Simulation summary

In the lab, CaSnS3 (orthorhombic, Pnma) shows a band gap of 1.72 eV (film).
Task: estimate the HSE12+SOC result for CaSnS3 (space group Cmcm) (on the lattice of SrSnS3).
Answer: calculated electronic band gap 1.5 eV

Q: What does EAM (force field) give for Co4NiAl3 (space group P4mm) (remark: doubtful: it relaxed to a cell whose proportions differ from the given one's by over 8%; without LO-TO splitting)?
A: The highest optical phonon frequency at Γ is 403 cm^-1.